Q: What does AM05 give for monoclinic BaSnS₃ (C2/m)?
A: The average volume per atom is 25.6 Å³/atom.

Q: What does r2SCAN give for tetragonal CaCu₂InS₄ (I4̄2m)?
A: The electronic DOS in a window of about ±0.2 eV centered on the Fermi energy is 0.313 states/eV per atom.

Task: estimate the HISS result for hexagonal LaCu₂Ga₃ (P6/mmm) ((101̄0) plane strained biaxially by +1.6%, remaining dimensions unchanged).
Answer: electronic DOS in a window of about ±0.2 eV centered on the Fermi energy 0.228 states/eV per atom, E_strained − E_unstrained 5.832 meV atom⁻¹ and mean in-plane stress σ_∥ (positive = tensile) 3.316 GPa

Q: What does r2SCAN give for AgLaF4 (P4/mmm) (remark: without LO-TO splitting)?
A: The highest phonon wavenumber at q = 0 (without LO–TO splitting) is 377 cm^-1.

Q: What does HISS give for wurtz-stannite AgCd₂GaSe₄ (Pmn2₁)?
A: The average electron effective mass is 0.13 m_e.

Q: What does PET-OMAD-S (machine-learned potential) give for orthorhombic Ge₈SiC (Imm2) (-3.6% (001) biaxial strain) (remark: without LO-TO splitting)?
A: The highest phonon wavenumber at q = 0 (without LO–TO splitting) is 536 cm^-1.

Q: What does HSE12 give for monoclinic BaSr₂Cu₃O₆ (C2/m)?
A: The average volume per atom is 13.8 Å³/atom.

Task: estimate the PBEsol result for MoRh2 (Immm).
Answer: B_0 297 GPa

Task: estimate the r²SCAN+rVV10 result for PdSiS3 (C2/m).
Answer: average volume per atom 20.7 Å³/atom

Task: estimate the GAM result for SiC (P42/mnm).
Answer: lowest optical phonon frequency at Γ (imaginary shown as negative) 159.2 cm^-1

Q: What does PBEsol give for trigonal TaWMo₂N₄ (P3̄m1)?
A: The B_0 is 381 GPa.

Q: What does PBEsol give for rhombohedral NbGaCl₆ (R3̄)?
A: The formation energy from the elements is -1.17 eV/atom.

Task: estimate the r2SCAN result for rhombohedral La₂CrNiO₆ (R3̄).
Answer: net magnetic moment μ 0.40 μ_B/atom

Task: estimate the r2SCAN result for orthorhombic lithium tetraselenophosphate (Pmn2₁) (at a pressure of 1.5 GPa).
Answer: cell parameter a 8.029 Å, lattice constant b 6.816 Å, length of lattice vector c 6.457 Å, density 3.455 g/cm3, mean nearest-neighbor separation 2.306 Å and shortest P–neighbor distance in the first coordination shell 2.199 Å

Task: estimate the HSE06 result for TaW5 (Cmmm) (remark: without LO-TO splitting).
Answer: highest phonon wavenumber at q = 0 (without LO–TO splitting) 228 cm^-1

Q: What does PBEsol give for tetragonal TaNbAu (P4/nmm)?
A: The electronic DOS in a window of about ±0.2 eV centered on the Fermi energy is 0.707 states/eV per atom, the shear modulus (VRH average) is 54.17 GPa, the aggregate Young's modulus Y (VRH) is 149.4 GPa, the elastic stiffness constant C11 is 263.7 GPa, the elastic stiffness constant C12 is 182.4 GPa and the elastic stiffness constant C13 is 164.8 GPa.